Calculated properties

Crystal; Symmetry; Case; Method; Remark; Strain energy [meV atom⁻¹]
GaAl2; P-3m1; (0001) plane strained biaxially by +2.4%; BLYP; doubtful; 3.537